Simulation summary

- CsGaH$_{4}$ (#62): r2SCAN closest Ga–H contact distance 1.58 angstrom, closest Cs–H contact distance 3.10 angstrom
- AgCu$_{5}$Cl$_{12}$ (#2): r2SCAN+rVV10 closest Cu–Cl contact distance 2.25 angstrom, closest Ag–Cl contact distance 2.45 angstrom